With PBE, we obtain for monoclinic PdPt<sub>3</sub>Ge<sub>2</sub>Si<sub>2</sub> (space group Pm, no. 6) an electronic density of states near the Fermi level (within about 0.2 eV) of 0.279 states/eV per atom.